Simulation summary

Formula, Space group, System, Method, Remark, Result
GaN(0001) with an overlayer of Al2O3, -, Ga atom (bonded to 3 N at 1.93 to 1.97 Å; 1.9 Å from the defect's centre; 1.7 Å into the GaN from the interface at the N face (000-1) of GaN) at an N vacancy (charge +1; 0.9 Å into the GaN from the interface at the N face (000-1) of GaN) in a stack, PBEsol ΔSCF on HSE06 geometries, atoms' shifts narrowly missed their lab check; one small model of the interface; the glass has partly ordered, "Ga 2p binding energy shift referenced to the average in the interior of defect-free GaN 0.45 eV; Ga 2p binding energy shift due to initial-state effects, relative to the line averaged over the GaN interior before the defect is introduced 0.81 eV; total Ga 2p BE shift minus its initial-state part (ref. mean line inside defect-free GaN) -0.36 eV"
bilayer of a-HfO2 on top of a-InGaZnO4, -, Ga atom (bonded to 4 O at 1.82 to 1.91 Å; 3.2 Å from the defect's centre; 4.0 Å into the amorphous InGaZnO4 from the interface) at an O vacancy (charge 0; 2.4 Å into the amorphous InGaZnO4 from the interface) in a stack, PBEsol ΔSCF on HSE06 geometries, atoms' shifts narrowly missed their lab check; one small model of the interface; includes a wider rearrangement of the stack; atoms move off their sites, "ΔEB(Ga 2p) relative to the same atom in the defect-free system 0.18 eV; initial-state component of the Ga 2p CLS vs. the same atom in the defect-free cell 0.18 eV; ΔEB^final(Ga 2p), screening term only, vs. the same atom without the defect 0.00 eV"
amorphous In-Ga-Zn oxide (In:Ga:Zn = 3:2:1), -, "Ga atom (neighbours O at 1.79, 1.80, 1.83 and 1.95 Å; nearest metal In at 3.02 Å; 2.36 Å from the defect) at interstitial H (charge +1; as a hydroxyl; nearest metals Ga at 2.4 Å, In at 2.5 Å, In at 2.8 Å, In at 2.9 Å and In at 3.0 Å)", HSE06 ΔSCF on r2SCAN geometries, "not checked against measurements; a learned potential made the glass; without the cell's charged background, about 0.2 eV higher per unit of positive charge", "Ga 2p chemical shift in binding energy, referenced to the average of all Ga sites in the defect-free film 0.29 eV"
Si3N4/GaN structure with polar interfaces, -, Ga atom (bonded to 3 N at 1.95 to 1.99 Å and 1 Ga at 2.84 Å; 1.9 Å from the defect's centre; 6.0 Å into the GaN from the interface at the Ga face (0001) of GaN) at an N vacancy (charge 0; spin moment 1 μB; 6.0 Å into the GaN from the interface at the N face (000-1) of GaN) in a stack, PBEsol ΔSCF on HSE06 geometries, atoms' shifts narrowly missed their lab check; one small model of the interface; the mean of any spin-split line, Ga 2p binding energy shift referenced to the average in the interior of defect-free GaN -0.26 eV
"indium gallium oxide (amorphous, 2 In per 1 Ga)", -, "Ga atom (neighbours O at 1.80, 1.84, 1.87 and 1.94 Å; nearest metal Ga at 2.80 Å; 3.7 Å from the defect) at interstitial H (charge +1; as a hydroxyl; nearest metals Ga at 2.5 Å, In at 2.7 Å, In at 2.8 Å, Ga at 3.1 Å and In at 3.1 Å)", r2SCAN ΔSCF, "not checked against measurements; a learned potential made the glass; includes a lasting rearrangement of the glass; without the cell's charged background, about 0.2 eV higher per unit of positive charge", "Ga 2p chemical shift in binding energy, referenced to the average of all Ga sites in the defect-free film 0.07 eV"
monoclinic Ga2O3, -, "pair made of a Li dopant on a Ga site and a S dopant on an O site, charge -2, on the O site with 3 Ga at 1.84 to 1.94 Å and the Ga site with 4 O at 1.84 to 1.87 Å, atom: Ga with 5 O at 1.95 to 2.13 Å and 1 S at 2.24 Å, 2.2 Å from the defect", PBEsol ΔSCF on r2SCAN geometries, "such values missed their lab check, which had only other elements", Ga 2p core-level shift relative to the same site in the perfect crystal -0.74 eV; Ga 2p core-level shift with respect to the site-averaged pristine bulk value -0.81 eV
amorphous oxide with a metal composition of In:Ga:Zn = 1:4:1, -, "Ga atom (neighbours O at 1.84, 1.88, 1.93, 1.94 and 2.17 Å; nearest metal Zn at 2.90 Å; 2.62 Å from the defect) at interstitial H (charge +1; as a hydroxyl; nearest metals Zn at 2.5 Å, Ga at 2.5 Å, Ga at 2.6 Å, Zn at 2.6 Å and Ga at 2.7 Å)", r2SCAN ΔSCF, "not checked against measurements; a learned potential made the glass; without the cell's charged background, about 0.2 eV higher per unit of positive charge", "Ga 2p chemical shift in binding energy, referenced to the average of all Ga sites in the defect-free film 0.23 eV"
"indium gallium oxide (amorphous, 1 In per 5 Ga)", -, "Ga atom (neighbours O at 1.86, 1.89 and 1.92 Å; H at 1.56 Å; nearest metal In at 3.12 Å; 1.56 Å from the defect) at an O vacancy holding one H (charge +1; as H on metal; the missing O was bonded to 1 In and 2 Ga; nearest metals Ga at 1.8 Å, In at 2.3 Å, Ga at 3.0 Å, Ga at 3.6 Å and Ga at 3.7 Å)", HSE06 ΔSCF on r2SCAN geometries, "not checked against measurements; a learned potential made the glass; includes a lasting rearrangement of the glass; without the cell's charged background, about 0.2 eV higher per unit of positive charge", "Ga 2p chemical shift in binding energy, referenced to the average of all Ga sites in the defect-free film 0.00 eV"
GaN(1-100) with an overlayer of SiO2, -, Ga atom (bonded to 3 N at 1.91 to 1.95 Å; 1.9 Å from the defect's centre; 3.5 Å into the GaN from the interface) at an N vacancy (charge +1; 4.4 Å into the GaN from the interface) in a stack, HSE06 ΔSCF, atoms' shifts narrowly missed their lab check; one small model of the interface, Ga 2p binding energy shift referenced to the average in the interior of defect-free GaN 0.65 eV
amorphous Ga-Zn oxide (Ga:Zn = 2:1), -, "Ga atom (neighbours O at 1.87, 1.90, 1.92, 1.95 and 2.09 Å; nearest metal Ga at 2.94 Å; 2.3 Å from the defect) at interstitial H (charge +1; as a hydroxyl; nearest metals Ga at 2.3 Å, Zn at 2.5 Å, Zn at 2.5 Å, Ga at 2.9 Å and Ga at 3.1 Å)", r2SCAN ΔSCF, "not checked against measurements; a learned potential made the glass; without the cell's charged background, about 0.2 eV higher per unit of positive charge", "Ga 2p chemical shift in binding energy, referenced to the average of all Ga sites in the defect-free film 0.17 eV"
wurtzite GaN, P63mc, "Ta in an interstitial position, charge +3, atom: Ga with 3 N at 1.93 to 2.01 Å, 1 Ta at 2.42 Å and 5 Ga at 2.45 to 2.49 Å, part of the defect", r2SCAN ΔSCF, "such values missed their lab check, which had only other elements; metastable, as the same atoms form a lower defect", binding-energy shift of the Ga 2p photoemission peak from its position in the defect-free material 1.44 eV; Ga 2p initial-state CLS vs. defect-free bulk 2.05 eV; screening contribution to the Ga 2p binding-energy shift with respect to the pristine crystal -0.61 eV
amorphous oxide with a metal composition of In:Ga:Zn = 2:1:3, -, "Ga atom (neighbours O at 1.82, 1.86 and 1.90 Å; H at 1.55 Å; nearest metal Zn at 3.04 Å; 1.55 Å from the defect) at an O vacancy with one H 2.2 Å away (charge -1; as H on metal; the missing O was bonded to 1 Ga and 2 Zn; the metals nearest to the vacant site are In at 1.6 Å, In at 1.8 Å, Ga at 2.5 Å, Zn at 2.6 Å and Zn at 3.2 Å)", r2SCAN ΔSCF, "not checked against measurements; a learned potential made the glass; the structure isn't a minimum in HSE06; metals trap two of the electrons, and in HSE06 such forms are almost never as stable as charge +1; includes a lasting rearrangement of the glass; without the cell's charged background, about 0.2 eV higher per unit of positive charge", "Ga 2p chemical shift in binding energy, referenced to the average of all Ga sites in the defect-free film -0.21 eV"